Computed values

Zr5Sn3N (P63/mcm) by r2SCAN, with faces that a learned potential relaxed and DFT didn't => energy of formation of a 5 nm nanocrystal based on surface slabs optimised with an ML potential instead of DFT -0.676 eV atom⁻¹
ThCr2Si2-type ScCo2Si2 by r2SCAN, with faces that a learned potential relaxed and DFT didn't => energy of formation of a 5 nm nanocrystal based on surface slabs optimised with an ML potential instead of DFT -0.474 eV atom⁻¹
MnSiO3 (C2/c) by r2SCAN+U, with faces that a learned potential relaxed and DFT didn't => energy of formation of a 5 nm nanocrystal based on surface slabs optimised with an ML potential instead of DFT -2.601 eV atom⁻¹
AlTiN2 (P4/mmm), face: (0 0 1) by r2SCAN, with faces that a learned potential relaxed and DFT didn't => energy of formation of a 5 nm nanocrystal based on surface slabs optimised with an ML potential instead of DFT -1.376 eV atom⁻¹
Ag2HgGeSeS3 (Cm) by r2SCAN+rVV10, with faces that a learned potential relaxed and DFT didn't => energy of formation of a 5 nm nanocrystal based on surface slabs optimised with an ML potential instead of DFT -0.177 eV atom⁻¹
Y4BBr5 (C2/m) by r2SCAN, with faces that a learned potential relaxed and DFT didn't => energy of formation of a 5 nm nanocrystal based on surface slabs optimised with an ML potential instead of DFT -1.551 eV atom⁻¹
HoCoSi2 (Cmcm), face: (0 1 0) by r2SCAN, with faces that a learned potential relaxed and DFT didn't => energy of formation of a 5 nm nanocrystal based on surface slabs optimised with an ML potential instead of DFT -0.543 eV atom⁻¹
LaWBO6 (P2_1) by r2SCAN+rVV10, with faces that a learned potential relaxed and DFT didn't => energy of formation of a 5 nm nanocrystal based on surface slabs optimised with an ML potential instead of DFT -2.849 eV atom⁻¹
stannite Cu2CdGeSe4 (I-42m) by r2SCAN, with faces that a learned potential relaxed and DFT didn't => energy of formation of a 5 nm nanocrystal based on surface slabs optimised with an ML potential instead of DFT -0.312 eV atom⁻¹
GeSi2O6 (C2/c), face: (1 1 0) by r2SCAN, with faces that a learned potential relaxed and DFT didn't => energy of formation of a 5 nm nanocrystal based on surface slabs optimised with an ML potential instead of DFT -2.429 eV atom⁻¹
Ti2VO5 (C2/c) by r2SCAN, with faces that a learned potential relaxed and DFT didn't => energy of formation of a 5 nm nanocrystal based on surface slabs optimised with an ML potential instead of DFT -2.978 eV atom⁻¹
NdCr2Ge2N (P4/mmm) by r2SCAN, with faces that a learned potential relaxed and DFT didn't => energy of formation of a 5 nm nanocrystal based on surface slabs optimised with an ML potential instead of DFT -0.461 eV atom⁻¹